{"formula": "AlH2(acac) adsorbed on Al/Cu-terminated η2-CuAl(001) (axes b < c < a)", "case": "acac: acetylacetonate", "xc": "rev-vdW-DF2", "shortest Al-Cu distance (adsorbate Al, surface Cu) [angstrom]": 2.77, "shortest adsorbate-surface Al-Al bond length [angstrom]": 2.80, "shortest O-Al distance (adsorbate O, surface Al) [angstrom]": 1.81, "shortest C-Al distance (adsorbate C, surface Al) [angstrom]": 2.17, "shortest H-Al distance (adsorbate H, surface Al) [angstrom]": 1.66, "length of the longest C-C bond within the adsorbed species [angstrom]": 1.52}
{"formula": "Al(iPr-amd)(C2H5)2 adsorbed on Al/Cu-terminated θ-CuAl2(101)", "case": "iPr-amd: N,N'-diisopropylacetamidinate", "xc": "rev-vdW-DF2", "shortest Al-Cu distance (adsorbate Al, surface Cu) [angstrom]": 2.50, "shortest adsorbate-surface Al-Al bond length [angstrom]": 3.00, "shortest C-Al distance (adsorbate C, surface Al) [angstrom]": 2.51, "shortest N-Al distance (adsorbate N, surface Al) [angstrom]": 2.01, "d_max(Al-C) within the adsorbate [angstrom]": 2.01, "length of the longest C-C bond within the adsorbed species [angstrom]": 1.53}